Simulation summary

At the DFT-PBEsol level, an interstitial tantalum atom ($\mathrm{Ta_{i}}$) in wurtzite gallium nitride (in the q = +3 charge state) (remark: rough, as a distortion around the defect is nearly unstable) shows a Ta self-force constant along the softest principal axis of 15.7 eV/Å², an intermediate principal value of the onsite force-constant tensor Φ$_{ii}$ of the tantalum atom of 31.0 eV/Å² and an on-site force constant of Ta along the stiffest direction of 42.3 eV/Å².
At the DFT-HSE06 level, a tantalum-on-gallium substitution ($\mathrm{Ta_{Ga}}$) in zinc-blende gallium arsenide (in the q = +2 charge state) (remark: from a small supercell, whose images affect the defect strongly) shows a Ta self-force constant (same in all directions) of 17.4 eV/Å².